Simulation summary

According to ωB97M-V//r²SCAN+rVV10, the reaction O-H* + Cu(hfac)(vtms) → O-Cu(vtms)* + Hhfac (first ligand exchange; vtms = vinyltrimethylsilane) on hydroxylated m-HfO2(-111) with 2.3 terminal and 2.3 bridging OH groups per nm² (1.31 nm² cell) (remark: r2SCAN+rVV10 missed its lab check on barriers; a higher saddle may lie on the way; a lower path may exist; other bonds change too; the path ends above the lowest product, and the step's own rise may be far lower) has a maximum uphill energy along the full pathway through desorption, from any state to any later one of 2.88 eV.
At the r²SCAN+rVV10 level, the ligand transfer F* + B(CH3)3 → CH3* + BF(CH3)2, which hands CH3 to a top Ga atom (originally bonded to 5 F) on GaF3(01-12) at its fivefold site (2.01 nm² cell) (remark: this method missed its lab check on barriers; a lower path may exist; a more strongly bound state lies off this path) shows an effective activation energy Ea,eff (largest uphill climb from any state to a later one, desorption included) of 1.16 eV.
According to BEEF-vdW on rescaled rev-vdW-DF2 geometries, migration of the F atom deeper into NiSi2 at its Si-terminated (111) surface (the most weakly bound atom of an adsorbed layer of 5.9 F atoms/nm² (3 per cell), with the others left on the surface, from its most stable site up to 2.58 Å deep to that 2.58 to 5.16 Å deep) (remark: not checked against measurements; a whole plane shifted sideways, so it may depend on the slab's size) has an overall energy barrier without zero-point correction of 0.92 eV.
According to r²SCAN+rVV10, the reaction O-H* + In(NMe2)3 → O-In(NMe2)2* + HNMe2 (first ligand exchange) on α-cristobalite SiO2(101) with 4.9 single silanols per nm² (1.63 nm² cell) (remark: this method missed its lab check on barriers; no saddle was found; other bonds change too) has a maximum rise in energy from any state to a later one on the full reaction and desorption profile of 1.00 eV.